Crystal & Method & Remark & Energy of the pair of substitutional F and a vacancy on W sites above the most stable state of F there [eV] & Energy of the interstitial F above the most stable state of F there [eV] \\
\hline
F diffusion along the Σ9 (221)[1-10] symmetric tilt grain boundary in bcc W & RPBE & the same calculation in r2SCAN missed its lab check; may depend on the cell's width & 0.57 & 0.36 \\